Computed values

ωB97X-D3(BJ) run on gas-phase ligand exchange Rh(Me-amd)(CO)2 + Zn(C2H5)2 → Rh(C2H5)(CO)2 + Zn(Me-amd)(C2H5), Me-amd: N,N'-dimethylacetamidinate finished: first reactant's reacting Rh–N bond length = 2.07 Å, first-reactant Mayer bond order for the Rh–N bond that undergoes reaction = 0.93, Hirshfeld charge q_Rh in reactant 1 = 0.22 e, d(Zn–C) of the reacting bond in the second reactant = 1.96 Å, Mayer's bond order for the reacting zinc-carbon bond in the second-listed reactant = 0.97, q_Hirshfeld(Zn) in reactant 2 = 0.48 e